Relaxed structures from a DFT study of interstitial F at the As core of the 90° Shockley partial in GaAs (F-43m)

They can include metastable forms and reference structures, such as a clean host or a free molecule. Learned potentials proposed many of the starting structures, and made any amorphous part.

The defect in the dipole's cell (As288FGa288, charge -3), relaxed in r2SCAN:
577
Lattice="19.6274 -19.6999 0.0151 21.968 19.6999 -0.0305 0 0 16.0337" pbc="T T T"
Ga 22.714 -15.998 0.011
As 22.62 -13.539 0.01
Ga 17.991 -12.718 0.012
Ga 24.901 -12.674 0.004
As 17.965 -10.255 0.01
As 10.97 -10.248 0.009
As 24.878 -10.231 0.006
Ga 20.284 -9.437 0.01
As 20.32 -6.98 0.013
As 27.204 -6.981 0.01
Ga 22.638 -6.151 0.011
Ga 29.507 -6.178 0.025
Ga 8.595 -6.113 0.013
Ga 15.699 -6.143 0.003
As 8.504 -3.655 0.016
As 15.827 -3.686 0
As 22.752 -3.698 0.017
As 29.554 -3.739 0.027
Ga 3.815 -2.865 0.011
Ga 18.188 -2.873 0.008
Ga 25.07 -2.858 0.007
As 18.524 -0.429 0.008
As 25.384 -0.417 0.007
As 38.293 -0.434 -0.013
Ga 1.119 0.411 0.028
Ga 20.847 0.416 -0.004
As 28.121 2.819 -0.007
As 35.43 2.825 0.004
As 21.139 2.865 0.006
As 14.358 3.002 -0.004
Ga 30.515 3.602 0.028
Ga 16.642 3.749 0.006
Ga 23.477 3.697 0.005
Ga 37.74 3.695 -0.008
As 30.58 6.101 0.001
As 16.712 6.183 0.008
As 23.584 6.156 0.003
Ga 19.008 6.989 0.001
Ga 25.916 6.972 0.006
As 12.133 9.422 -0.013
As 19.027 9.434 -0.001
As 25.948 9.436 -0.002
Ga 14.431 10.219 0.023
Ga 21.325 10.263 -0.008
Ga 28.274 10.261 0.002
As 21.286 12.715 -0.015
As 28.247 12.727 -0.011
Ga 16.697 13.461 -0.018
Ga 23.586 13.542 -0.017
As 23.484 15.995 -0.027
Ga 18.858 16.799 -0.015
As 3.463 -0.414 0.079
Ga 7.912 0.402 0.058
As 14.406 12.653 0.056
Ga 31.862 -3.013 0.183
Ga 13.885 0.62 0.276
As 32.4 -0.633 0.646
Ga 11.642 0.613 1.308
As 34.726 -0.675 1.605
Ga 12.176 -6.05 1.943
As 12.239 -3.566 1.854
As 28.779 -0.446 1.95
As 10.967 2.935 1.899
Ga 8.701 7.019 1.949
As 16.982 -16.85 2.006
Ga 19.27 -16 2.015
As 19.163 -13.542 2.013
As 26.043 -13.503 1.992
Ga 14.46 -12.75 2.011
Ga 21.466 -12.719 2.012
As 14.461 -10.263 2.007
As 21.436 -10.262 2.011
As 28.306 -10.253 1.994
Ga 30.617 -9.497 2.005
Ga 9.812 -9.388 2.022
Ga 16.795 -9.437 2.016
Ga 23.738 -9.429 2.013
As 30.607 -7.076 2.012
As 16.835 -6.968 2.023
As 23.77 -6.979 2.014
As 9.827 -6.894 2.013
Ga 19.172 -6.156 2.019
Ga 26.077 -6.159 2.01
As 5.03 -3.667 2.024
As 19.295 -3.697 2.029
As 26.168 -3.708 2.01
Ga 35.115 -3.07 1.999
Ga 21.632 -2.863 2.018
Ga 28.476 -2.891 2.022
Ga 14.682 -2.81 1.985
As 21.916 -0.413 2.024
Ga 17.497 0.406 2.041
Ga 24.255 0.425 1.99
As 4.235 2.872 2
As 17.715 2.863 2.01
As 24.619 2.871 2.012
Ga 34.096 3.608 1.986
Ga 20.02 3.693 2.013
Ga 27.003 3.666 2.01
Ga 6.487 3.756 1.963
Ga 13.21 3.824 1.973
As 20.13 6.149 2.007
As 27.08 6.141 2.011
As 34.082 6.105 1.969
As 13.269 6.242 2.004
Ga 29.433 6.936 2.024
Ga 15.576 6.985 2.011
Ga 22.44 6.982 2.007
As 15.585 9.418 2.019
As 22.475 9.441 2
As 29.46 9.431 2.006
Ga 17.876 10.239 2.005
Ga 24.79 10.271 2
As 17.841 12.68 1.999
As 24.765 12.731 1.992
Ga 20.124 13.524 1.991
Ga 27.081 13.572 1.996
As 20.023 15.968 1.982
Ga 22.295 16.812 1.976
As 21.987 19.265 1.989
Ga 32.893 -6.287 2.107
Ga 7.348 -2.788 2.063
As 15.206 -0.4 2.067
Ga 4.656 0.424 2.067
Ga 39.283 0.377 2.067
As 31.652 2.815 2.058
As 32.845 -3.863 2.22
As 7.041 -0.334 2.204
Ga 31.096 0.418 2.458
As 11.754 -0.359 3.637
Ga 35.015 0.539 3.737
F 33.122 0.895 3.699
Ga 11.191 -2.748 3.916
As 37.969 -0.434 3.923
Ga 27.652 0.374 3.92
Ga 9.854 3.807 3.929
As 9.844 6.238 3.946
As 20.435 -16.835 4.017
Ga 22.721 -16 4.022
As 15.667 -13.557 4.009
As 22.613 -13.548 4.017
Ga 17.985 -12.726 4.013
Ga 24.903 -12.721 4.011
As 10.975 -10.255 4.021
As 17.966 -10.264 4.014
As 24.862 -10.276 4.014
Ga 27.157 -9.473 4.004
Ga 13.299 -9.39 4.003
Ga 20.284 -9.444 4.015
As 20.324 -6.987 4.017
As 27.154 -7.045 4.014
As 13.321 -6.898 3.984
Ga 29.465 -6.327 4.015
Ga 22.639 -6.154 4.016
Ga 15.677 -6.111 4.026
Ga 8.673 -5.998 4.025
As 29.439 -3.92 4.009
As 36.287 -3.768 4.011
As 22.755 -3.701 4.017
As 15.772 -3.644 4.038
As 8.701 -3.49 4.031
Ga 3.789 -2.878 4.018
Ga 18.155 -2.854 4.032
Ga 25.073 -2.873 4.009
As 3.46 -0.422 4.021
As 25.332 -0.422 4
Ga 1.138 0.406 4.003
As 28.142 2.816 4.034
As 14.282 2.871 3.963
As 21.146 2.868 4.02
As 35.403 2.934 3.954
As 7.571 3.001 3.993
Ga 16.581 3.678 4.008
Ga 23.482 3.702 4.013
Ga 37.76 3.673 3.965
As 16.684 6.13 4.011
As 23.594 6.165 4.01
Ga 32.929 6.949 3.997
Ga 12.136 7.023 4.007
Ga 18.985 6.957 4.01
Ga 25.927 6.989 4.009
As 12.13 9.447 4.013
As 19.016 9.407 4.005
As 25.969 9.46 4.003
Ga 14.443 10.197 4.031
Ga 21.313 10.248 4.005
Ga 28.301 10.304 4.002
As 21.279 12.701 3.996
As 28.307 12.789 3.995
Ga 16.697 13.491 4.007
Ga 23.577 13.531 3.995
As 23.466 15.982 3.986
Ga 18.899 16.886 3.97
As 18.498 -0.41 4.097
Ga 14.052 0.397 4.055
Ga 20.84 0.418 4.056
Ga 30.571 3.596 4.105
As 30.588 6.096 4.057
As 14.432 12.619 4.061
Ga 31.647 -3.031 4.229
Ga 8.075 0.613 4.292
As 31.057 -0.646 4.774
Ga 10.31 0.605 5.331
As 28.805 -0.647 5.821
As 34.82 -0.499 5.895
Ga 39.232 0.364 5.858
As 10.938 2.929 5.911
As 16.952 -16.858 6.007
Ga 19.251 -16.014 6.016
As 19.151 -13.552 6.02
As 26.041 -13.501 6.03
Ga 14.498 -12.713 6.012
Ga 21.456 -12.73 6.022
As 21.425 -10.273 6.023
As 28.308 -10.255 6.009
As 14.481 -10.239 6.004
Ga 30.611 -9.474 6.035
Ga 9.814 -9.39 6.026
Ga 16.811 -9.428 6.017
Ga 23.726 -9.446 6.017
As 16.852 -6.967 6.015
As 23.749 -6.999 6.023
As 30.604 -7.05 6.043
As 9.826 -6.897 6.027
Ga 19.187 -6.155 6.022
Ga 26.055 -6.205 6.023
Ga 12.173 -6.052 6.009
As 26.108 -3.765 6.028
As 5.005 -3.699 6.014
As 19.316 -3.7 6.021
As 12.227 -3.564 6.009
Ga 28.41 -3.048 6.008
Ga 35.095 -2.951 5.976
Ga 21.655 -2.866 6.027
Ga 7.308 -2.809 6.015
As 21.98 -0.42 6.037
Ga 24.306 0.429 6.028
As 4.231 2.877 6.016
As 17.692 2.862 6.023
As 24.618 2.878 6.022
Ga 13.229 3.719 5.977
Ga 20.012 3.683 6.02
Ga 26.984 3.685 6.011
Ga 34.208 3.692 6.001
Ga 6.493 3.759 6.022
As 20.123 6.143 6.017
As 13.255 6.167 5.998
As 27.077 6.154 6.016
As 34.14 6.161 6.004
Ga 8.705 7.009 5.969
Ga 15.558 6.951 6.015
Ga 22.437 6.973 6.014
Ga 29.421 6.976 6.033
As 15.582 9.386 6.026
As 22.471 9.432 6.01
As 29.453 9.456 6.014
Ga 17.873 10.222 6.008
Ga 24.787 10.257 6.007
As 17.847 12.663 5.999
As 24.755 12.715 5.999
Ga 20.123 13.532 5.997
Ga 27.068 13.548 5.994
As 20.018 15.98 5.978
Ga 22.294 16.824 5.989
As 21.985 19.279 5.971
Ga 32.905 -6.291 6.07
As 32.878 -3.866 6.128
Ga 14.638 -2.781 6.066
As 6.757 -0.399 6.097
Ga 4.477 0.414 6.059
Ga 17.315 0.417 6.093
As 31.898 2.798 6.111
As 14.922 -0.33 6.21
Ga 32.566 0.39 6.356
As 10.202 -0.384 7.64
Ga 10.814 -2.772 7.916
Ga 35.929 0.368 7.866
Ga 9.869 3.778 7.931
As 20.424 -16.83 8.025
Ga 22.712 -15.999 8.028
As 15.671 -13.545 8.021
As 22.618 -13.54 8.027
Ga 17.989 -12.72 8.026
Ga 24.899 -12.676 8.021
As 17.965 -10.256 8.027
As 10.977 -10.247 8.035
As 24.876 -10.234 8.023
Ga 13.311 -9.419 8.013
Ga 20.284 -9.437 8.028
Ga 27.181 -9.427 8.013
As 20.324 -6.978 8.032
As 27.203 -6.985 8.028
As 13.354 -6.943 7.992
Ga 22.644 -6.151 8.033
Ga 29.512 -6.191 8.047
Ga 8.595 -6.113 8.034
Ga 15.703 -6.141 8.023
As 36.236 -3.792 7.982
As 8.505 -3.656 8.035
As 15.832 -3.684 8.02
As 22.766 -3.693 8.037
As 29.566 -3.745 8.041
Ga 3.814 -2.864 8.031
Ga 18.195 -2.87 8.031
Ga 25.092 -2.864 8.04
As 18.539 -0.426 8.033
As 25.495 -0.422 7.975
As 38.244 -0.434 7.952
Ga 1.113 0.41 8.033
Ga 20.868 0.414 8.031
Ga 27.894 0.403 7.971
As 35.428 2.815 7.985
As 7.627 2.883 8.003
As 21.144 2.865 8.026
As 28.187 2.851 7.992
As 14.356 3.003 8.014
Ga 23.481 3.696 8.028
Ga 37.739 3.687 7.987
Ga 16.64 3.751 8.026
As 30.595 6.112 8.026
As 9.838 6.211 7.968
As 16.71 6.185 8.027
As 23.585 6.155 8.022
Ga 12.135 6.992 8
Ga 19.005 6.992 8.02
Ga 25.919 6.967 8.025
Ga 32.932 6.96 8.01
As 12.13 9.422 8.015
As 19.025 9.436 8.019
As 25.949 9.432 8.016
Ga 14.439 10.189 8.027
Ga 21.323 10.265 8.012
Ga 28.274 10.261 8.023
As 14.422 12.613 8.047
As 21.285 12.717 8.004
As 28.247 12.727 8.008
Ga 16.694 13.472 7.994
Ga 23.585 13.544 8.003
As 23.482 15.997 7.994
Ga 18.855 16.803 7.98
As 3.458 -0.414 8.097
Ga 7.912 0.401 8.077
Ga 30.598 3.62 8.057
Ga 31.888 -3.019 8.184
Ga 13.883 0.622 8.297
As 32.403 -0.626 8.591
Ga 11.641 0.614 9.326
As 34.703 -0.614 9.74
As 12.241 -3.567 9.871
As 10.966 2.936 9.917
As 16.967 -16.828 10.021
Ga 19.268 -15.995 10.03
As 19.163 -13.538 10.029
As 26.043 -13.5 10.01
Ga 14.459 -12.76 10.027
Ga 21.467 -12.716 10.029
As 14.463 -10.27 10.024
As 21.44 -10.259 10.03
As 28.303 -10.248 10.015
Ga 30.608 -9.482 10.032
Ga 9.815 -9.39 10.044
Ga 16.796 -9.439 10.033
Ga 23.743 -9.424 10.032
As 30.601 -7.058 10.048
As 16.84 -6.968 10.041
As 23.779 -6.973 10.034
As 9.828 -6.895 10.032
Ga 19.179 -6.154 10.039
Ga 26.087 -6.151 10.034
Ga 12.177 -6.05 9.961
As 5.029 -3.666 10.042
As 19.311 -3.694 10.047
As 26.192 -3.7 10.041
Ga 35.097 -3.03 9.996
Ga 21.654 -2.858 10.043
Ga 14.683 -2.809 10.002
As 21.992 -0.412 10.034
Ga 24.369 0.412 10.014
Ga 39.279 0.414 9.985
As 4.235 2.874 10.017
As 17.715 2.866 10.028
As 24.644 2.865 10.022
Ga 34.13 3.543 9.999
Ga 27.026 3.648 10.036
Ga 20.02 3.694 10.03
Ga 6.487 3.758 9.981
Ga 13.209 3.825 9.992
As 27.091 6.128 10.022
As 34.094 6.061 9.999
As 13.269 6.243 10.024
As 20.129 6.15 10.024
Ga 29.44 6.937 10.046
Ga 8.7 7.022 9.969
Ga 15.575 6.988 10.031
Ga 22.44 6.982 10.025
As 15.582 9.42 10.041
As 22.474 9.441 10.018
As 29.462 9.431 10.024
Ga 17.871 10.246 10.022
Ga 24.789 10.27 10.017
As 17.833 12.69 10.016
As 24.764 12.731 10.01
Ga 20.117 13.527 10.007
Ga 27.079 13.573 10.014
As 20.007 15.976 9.992
Ga 22.285 16.814 9.992
As 21.972 19.271 9.997
Ga 32.91 -6.339 10.082
Ga 28.512 -2.902 10.059
Ga 7.347 -2.787 10.081
As 28.784 -0.451 10.051
As 15.207 -0.399 10.083
Ga 4.654 0.425 10.083
Ga 17.497 0.408 10.058
As 31.687 2.772 10.095
As 32.879 -3.945 10.172
As 7.038 -0.333 10.222
Ga 31.064 0.366 10.341
As 11.753 -0.359 11.653
Ga 11.19 -2.748 11.931
As 38.11 -0.428 11.941
Ga 35.684 0.357 11.878
Ga 9.855 3.81 11.946
As 20.434 -16.825 12.033
Ga 22.724 -15.992 12.039
As 15.663 -13.562 12.028
As 22.619 -13.538 12.034
Ga 17.984 -12.73 12.032
Ga 24.91 -12.706 12.029
As 10.979 -10.269 12.038
As 17.967 -10.267 12.032
As 24.876 -10.256 12.033
Ga 13.299 -9.396 12.02
Ga 20.287 -9.442 12.034
Ga 27.172 -9.436 12.025
As 20.333 -6.984 12.036
As 27.188 -7 12.038
As 13.322 -6.902 12
Ga 29.489 -6.211 12.049
Ga 15.678 -6.113 12.041
Ga 22.649 -6.146 12.038
Ga 8.672 -5.997 12.041
As 36.233 -3.755 12.034
As 22.781 -3.694 12.039
As 8.701 -3.489 12.047
Ga 3.785 -2.876 12.033
Ga 18.159 -2.853 12.044
As 3.452 -0.42 12.034
As 25.429 -0.417 12.047
Ga 1.131 0.418 12.01
As 35.386 2.819 11.994
As 14.282 2.872 11.979
As 21.153 2.866 12.029
As 7.572 3.003 12.01
Ga 16.58 3.683 12.025
Ga 23.491 3.693 12.027
Ga 37.717 3.669 11.99
As 16.682 6.137 12.032
As 9.845 6.241 11.964
As 23.597 6.158 12.022
Ga 32.935 6.928 12.015
Ga 12.136 7.03 12.025
Ga 18.983 6.96 12.026
Ga 25.93 6.981 12.02
As 19.013 9.411 12.02
As 12.13 9.454 12.031
As 25.971 9.455 12.015
Ga 21.311 10.25 12.021
Ga 28.3 10.304 12.017
As 21.274 12.705 12.012
As 28.307 12.789 12.01
Ga 16.685 13.501 12.024
Ga 23.573 13.532 12.01
As 23.459 15.986 12
Ga 18.852 16.825 11.989
As 29.511 -3.787 12.08
As 15.775 -3.645 12.053
Ga 31.78 -2.975 12.146
Ga 25.107 -2.858 12.055
As 32.28 -0.638 12.114
As 18.514 -0.41 12.102
Ga 14.051 0.397 12.069
Ga 20.864 0.414 12.053
As 28.154 2.819 12.064
Ga 30.567 3.586 12.12
As 30.594 6.087 12.07
Ga 14.443 10.208 12.055
As 14.422 12.629 12.082
Ga 27.8 0.351 12.162
Ga 8.075 0.615 12.308
Ga 10.311 0.606 13.347
As 10.94 2.93 13.927
As 16.946 -16.836 14.031
Ga 19.255 -16.006 14.037
As 19.156 -13.545 14.039
As 26.044 -13.495 14.046
Ga 14.485 -12.729 14.032
Ga 21.463 -12.721 14.039
As 14.475 -10.251 14.021
As 21.435 -10.262 14.04
As 28.313 -10.244 14.025
Ga 30.612 -9.451 14.047
Ga 9.813 -9.39 14.036
Ga 16.806 -9.435 14.034
Ga 23.738 -9.425 14.034
As 16.85 -6.972 14.03
As 23.775 -6.974 14.042
As 9.826 -6.897 14.04
Ga 19.185 -6.157 14.036
Ga 12.173 -6.053 14.023
Ga 26.083 -6.148 14.043
As 5.005 -3.698 14.027
As 19.314 -3.702 14.034
As 12.227 -3.565 14.023
Ga 21.653 -2.868 14.038
Ga 35.096 -2.904 14.034
Ga 7.308 -2.808 14.029
As 34.834 -0.455 13.981
As 21.974 -0.421 14.044
Ga 24.301 0.419 14.034
Ga 39.271 0.404 13.957
As 4.232 2.88 14.031
As 17.694 2.861 14.035
As 24.617 2.872 14.036
Ga 34.189 3.627 14.04
Ga 13.231 3.72 13.992
Ga 20.015 3.682 14.029
Ga 26.982 3.691 14.038
Ga 6.494 3.763 14.038
As 20.125 6.142 14.029
As 34.133 6.115 14.019
As 13.256 6.168 14.012
As 27.073 6.159 14.032
Ga 8.708 7.018 13.984
Ga 15.556 6.963 14.037
Ga 22.439 6.97 14.025
Ga 29.417 6.974 14.043
As 22.472 9.43 14.022
As 29.453 9.455 14.026
Ga 17.871 10.224 14.024
Ga 24.787 10.254 14.019
As 17.841 12.665 14.013
As 24.754 12.714 14.012
Ga 20.118 13.532 14.015
Ga 27.068 13.548 14.009
As 20.008 15.985 14.001
Ga 22.289 16.823 14.005
As 22.001 19.284 13.988
As 30.61 -7.025 14.057
Ga 32.907 -6.249 14.098
As 32.876 -3.828 14.148
As 26.191 -3.706 14.059
Ga 14.637 -2.782 14.079
Ga 28.476 -2.802 14.064
As 29.073 -0.457 14.067
As 6.755 -0.398 14.111
Ga 4.475 0.416 14.072
Ga 17.318 0.416 14.097
As 31.85 2.766 14.129
As 15.576 9.402 14.054
As 14.923 -0.331 14.221
Ga 32.394 0.32 14.314
As 10.202 -0.384 15.655
Ga 10.815 -2.772 15.93
Ga 27.755 0.348 15.913
Ga 36.013 0.405 15.876
Ga 9.87 3.779 15.946
As 20.427 -16.829 16.043
As 15.673 -13.54 16.041
Ga 13.306 -9.422 16.027
Ga 27.182 -9.423 16.029
As 13.351 -6.946 16.007
As 36.243 -3.809 16.007
As 7.628 2.884 16.018
As 9.84 6.213 15.982
Ga 12.138 6.993 16.012
Ga 32.915 6.959 16.007
